Simulation summary

ordered Ag<sub>4</sub>Al<sub>1.5</sub>Ga<sub>1.5</sub> (space group Pm, no. 6), Pm order with 58% unlike pairs by HSE12s => DOS within ~0.4 eV of E<sub>F</sub> 0.245 states/eV per atom
Ba2Nb5O9 (space group P4/mmm), +1% biaxial strain in the (001) plane by r2SCAN => DOS within ~0.4 eV of E<sub>F</sub> 0.178 states/eV per atom, energy relative to the unstrained structure 3.561 meV per atom, mean in-plane stress σ<sub>∥</sub> (positive = tensile) 4.191 GPa